Computed values

r²SCAN predicts that Ba2MoN2 (space group I-4, no. 82) has a density of 3.83 g/cm^3, a cohesion energy of 4.35 eV/atom and a total density of states (TDOS) at E_F of 0.43 per eV per atom.
r²SCAN predicts that Pd6Sn2Ge (space group P-62m, no. 189) has a density of 10.66 g/cm^3, an E_compound − E_competing phases of -18 meV atom⁻¹, a cohesion energy of 4.44 eV/atom and a total density of states (TDOS) at E_F of 0.20 per eV per atom.
r²SCAN gives U2ZnGa3 (space group P63/mmc, no. 194) a density of 10.90 g/cm^3, an E_compound − E_competing phases of 23 meV atom⁻¹, a cohesion energy of 3.79 eV/atom and a total density of states (TDOS) at E_F of 0.51 per eV per atom.
r²SCAN predicts that BaSr2MoSe6 (space group P1) has a density of 5.01 g/cm^3, an E_compound − E_competing phases of 88 meV atom⁻¹ and a cohesion energy of 4.22 eV/atom.
r²SCAN gives ZnAlN (space group P3m1) a density of 4.65 g/cm^3, an E_compound − E_competing phases of 162 meV atom⁻¹, a cohesion energy of 4.21 eV/atom and a total density of states (TDOS) at E_F of 0.16 per eV per atom.
r²SCAN gives Hf4PtSi5 (space group Cm, no. 8) a density of 10.57 g/cm^3, an E_compound − E_competing phases of 83 meV atom⁻¹, a cohesion energy of 6.23 eV/atom and a total density of states (TDOS) at E_F of 0.23 per eV per atom.
r²SCAN gives BaMo2O6 (space group P-1, no. 2) a density of 5.24 g/cm^3, an E_compound − E_competing phases of 66 meV atom⁻¹, a cohesion energy of 5.85 eV/atom and a total density of states (TDOS) at E_F of 0.06 per eV per atom.
r²SCAN gives ZrTi2N4 (space group Pnma, no. 62) a density of 5.58 g/cm^3, an E_compound − E_competing phases of 61 meV atom⁻¹ and a cohesion energy of 6.57 eV/atom.
r2SCAN+rVV10 predicts that Cr2SnSe5 (space group P21/m, no. 11) has a density of 5.74 g/cm^3, an E_compound − E_competing phases of 35 meV atom⁻¹, a cohesion energy of 3.71 eV/atom and a total density of states (TDOS) at E_F of 0.18 per eV per atom.
r2SCAN+rVV10 gives Pb3O2 (space group P4/nmm) a density of 9.87 g/cm^3, an E_compound − E_competing phases of 15 meV atom⁻¹, a cohesion energy of 4.00 eV/atom and a total density of states (TDOS) at E_F of 0.11 per eV per atom.
r2SCAN+rVV10 predicts that KGaSn7 (space group P-43m, no. 215) has a density of 5.32 g/cm^3, an E_compound − E_competing phases of 125 meV atom⁻¹, a cohesion energy of 3.14 eV/atom and a total density of states (TDOS) at E_F of 0.03 per eV per atom.
r²SCAN predicts that BaTiSnO5 (space group Pbam) (no spin) has a density of 5.61 g/cm^3 and a cohesion energy of 5.76 eV/atom.